{"compound": "Sn3GeO8", "space_group": "P2", "method": "DFT (r2SCAN)", "density [g cm⁻³]": 6.89, "energy relative to competing phases [meV/atom]": 43, "atomisation energy per atom [eV atom⁻¹]": 4.80}
{"compound": "TlRhGeS4", "space_group": "R-3", "method": "DFT (r2SCAN)", "density [g cm⁻³]": 4.71, "energy relative to competing phases [meV/atom]": 42, "atomisation energy per atom [eV atom⁻¹]": 3.80}
{"compound": "Ca3MgSb3", "space_group": "R3c", "method": "DFT (r2SCAN)", "density [g cm⁻³]": 4.20, "energy relative to competing phases [meV/atom]": 124, "atomisation energy per atom [eV atom⁻¹]": 3.19, "DOS(EF) [per eV per atom]": 0.76}
{"compound": "Cu29Se4", "space_group": "P4mm", "method": "r2SCAN+rVV10", "density [g cm⁻³]": 8.37, "energy relative to competing phases [meV/atom]": 31, "atomisation energy per atom [eV atom⁻¹]": 3.97, "DOS(EF) [per eV per atom]": 0.34}
{"compound": "CaSnTe2", "space_group": "Fd-3m", "method": "r2SCAN+rVV10", "density [g cm⁻³]": 5.31, "energy relative to competing phases [meV/atom]": 53, "atomisation energy per atom [eV atom⁻¹]": 3.72}
{"compound": "Mg2PtSi", "space_group": "P63/mmc", "method": "DFT (r2SCAN)", "density [g cm⁻³]": 6.70, "energy relative to competing phases [meV/atom]": -12, "atomisation energy per atom [eV atom⁻¹]": 4.11, "DOS(EF) [per eV per atom]": 0.20}
{"compound": "Li7VAs4", "space_group": "C2/c", "method": "r2SCAN+rVV10", "density [g cm⁻³]": 3.13, "energy relative to competing phases [meV/atom]": -9, "atomisation energy per atom [eV atom⁻¹]": 3.14}
{"compound": "Sc5BiSb4", "space_group": "P63/mmc", "method": "r2SCAN+rVV10", "density [g cm⁻³]": 5.99, "energy relative to competing phases [meV/atom]": -1, "atomisation energy per atom [eV atom⁻¹]": 4.56, "DOS(EF) [per eV per atom]": 0.17}